First-principles data

When the P_Si defect (site 1 of 2) in Sn3Ge2Si (space group Pmm2) (sublattice concentration 1/4) is calculated with PET-MAD-S 1.6 (machine-learned potential), the energy of substitution is 0.10 eV.
We ran MS-B86bl on the Cu_Fe defect in orthorhombic FeB4 (sublattice concentration 1/8) (remark: doubtful: it includes the strain energy of another functional's geometry) and found that its energy of substitution is 2.97 eV.